{"compound": "Fe₂Ni₃", "system": "(001) slab, t_film ≈ 13 Å, surface ∥ parent {110}_cubic, outermost Ni → Pt", "method": "DFT-PBE", "computed energy band gap [eV]": 0.00}
{"compound": "umangite (Cu₃Se₂)", "system": "(100)-oriented surface, 6.2 Å thick film", "method": "DFT-r2SCAN", "average DOS within approximately ±0.2 eV of the Fermi level [states/eV per atom]": 0.690}
{"compound": "Sc2Se2Te", "space_group": "R3m", "system": "neutral Se vacancy (6-fold site), under -1% of biaxial strain in the (0001) plane, 35-atom cell", "method": "PBE+D3(BJ)", "average outward relaxation of the first-neighbor shell around the defect [Å]": 0.016, "largest displacement of a host atom [Å]": 0.051}
{"compound": "cubic NaLiSe (110)", "space_group": "F4̄3m, No. 216", "system": "4.6 Å thick film", "method": "DFT-PBE", "remark": "doubtful: the cells may differ in a second way, such as a distortion that only some of them made, so their differences needn't come from the stated change", "EA [eV]": 1.95}
{"compound": "triclinic Na₂CuW₂O₈", "space_group": "P1̄, No. 2", "method": "DFT-PBE", "remark": "doubtful", "effective mass of electrons [m0]": 1.33}
{"compound": "tetragonal CoCu₂Ti (110)", "space_group": "P4mm, No. 99", "system": "4.3 Å thick film", "method": "DFT-r2SCAN", "workfunction [eV]": 4.53}
{"compound": "rhombohedral Hg₂SeTe (112̄0)", "space_group": "R3m, No. 160", "system": "6.9 Å thick film", "method": "RPBE", "EA [eV]": 4.14}
{"compound": "rhombohedral Ga₂TeSe", "space_group": "R3m, No. 160", "system": "isolated sheet, 2-layer slab", "method": "DFT (LDA)", "cleavage energy [J/m^2]": 0.17}